crystal & space group & case & functional & result \\
\hline
high-temperature clinoenstatite (magnesium metasilicate) & - & - & PBEsol & shortest interatomic distance involving Mg 2.007 Å \\
LaRu$_2$P$_2$ & I4/mmm & -1.2% (110) biaxial strain & WC & DOS near E$_F$ (about ±0.2 eV) 0.491 states/eV per atom; strain energy 4.454 meV per atom; ⟨σ$_∥$⟩ (tension positive) -3.474 GPa \\
L10 AuCu & P4/mmm & +1% biaxial strain in the (001) plane & LDA & lowest q = 0 optical phonon frequency ν$_{opt}$ (minus sign if imaginary) 152.8 cm-1 \\
Be$_{12}$Ti & I4/mmm & - & PW91 & DOS near E$_F$ (about ±0.4 eV) 0.221 states/eV per atom \\
PbSn$_4$Se$_5$ & I4/mmm & +2.4% (001) biaxial strain & PET-MAD-S 1.6 (machine-learned potential) & strain energy 11.99 meV per atom; ⟨σ$_∥$⟩ (tension positive) 2.650 GPa \\
SnSi$_3$C$_4$ & P$\bar{4}$3m & +0.5% (111) biaxial strain & PBE0@PBE & theoretical electronic band gap 3.11 eV \\
SnSi$_5$C$_6$ & P3m1 & -3% uniaxial strain parallel to [0001] & r2SCAN+D3(BJ)-ATM & atomic volume 10.9 Å³/atom \\
SnPtS4 & C2/m & - & r2SCAN & theoretical minimum vertical band gap 1.422 eV \\
CaMg$_2$Sb$_2$ & P$\bar{3}$m1 & using the CaMg$_2$Bi$_2$ cell parameters & PBE & harmonic average of the effective mass of holes over crystal directions 0.207 m_0; G$_{VRH}$ 22.38 GPa; Hill-averaged Young's modulus 54.04 GPa; elastic tensor component C$_{11}$ 64.95 GPa; elastic tensor component C$_{12}$ 18.97 GPa \\
HfZrNi$_2$Si$_4$ & Pm & +0.75% (001) biaxial strain & PET-OMat-S (machine-learned potential) & atomic volume 14.4 Å³/atom \\
Fe$_3$PdNi$_2$ & C2/m & -2% (001) biaxial strain & PET-OMat-S (machine-learned potential) & atomic volume 11.9 Å³/atom \\
TiPt$_2$NiSi$_4$ & Pm & +1% (010) biaxial strain & PBEsol & DOS near E$_F$ (about ±0.2 eV) 0.592 states/eV per atom; strain energy 1.567 meV per atom; ⟨σ$_∥$⟩ (tension positive) 1.709 GPa \\
WMo$_3$S$_5$Se$_3$ & Pm & +3% uniaxial strain parallel to [010] & GW (G₀W₀@PBE) & theoretical minimum vertical band gap 1.608 eV \\
Ag$_2$CdHgAs$_2$S$_6$ & P1 & - & r2SCAN & electron effective mass m* 0.52 m_0 \\
Mg$_3$ZnO$_4$ & R$\bar{3}$m & - & LDA & elastic tensor component C$_{33}$ 362.8 GPa; elastic tensor component C$_{44}$ 97.02 GPa; ν (Hill average) 0.248; longitudinal sound speed in the polycrystalline material 8.516 km/s; polycrystalline transverse sound velocity 4.931 km/s; θ$_D$ from the mean sound velocity 780.5 K \\
tin disulfide & - & 2D slab, using the PtS$_2$ cell parameters & HSE06@PBE & theoretical minimum vertical band gap 2.672 eV \\